First-principles data

We ran HSE06 hybrid DFT on AgCuCdSiS4 (space group I-4) and found that its lowest optical-branch frequency at the BZ center (negative for an imaginary mode) is 50.42 cm-1.